Computed values

O-site N dopant in amorphous InGaZnO (In/Ga/Zn = 2/3/1), at an O site originally bonded to Ga at 1.83 Å, Ga at 1.87 Å, In at 2.16 Å | DD-PBE0 (remark: a learned potential made the glass; not checked against measurements, and a related check on crystals missed; one site in one model) | V_O filling energy per ½N2 (charge 0 vacant, -1 occupied, ε_F at the CBM, negative if energy is released): -0.70 eV | V_O filling energy per ½N2 (charge +2 vacant, -1 occupied, ε_F at the CBM, negative if energy is released): -1.53 eV
substitutional chlorine impurity (Cl_O) in low-density (4.75 g cm⁻³) amorphous InGaZnO4, at an O site originally bonded to Ga at 1.88 Å, Zn at 2.01 Å, In at 2.26 Å, In at 2.45 Å | DFT (r2SCAN) (remark: a learned potential made the glass; not checked against measurements; one site in one model) | V_O filling energy per ½Cl2 (charge 0 vacant, +1 occupied, ε_F at the CBM, negative if energy is released): -2.35 eV | V_O filling energy per ½Cl2 (charge +2 vacant, +1 occupied, ε_F at the CBM, negative if energy is released): -2.11 eV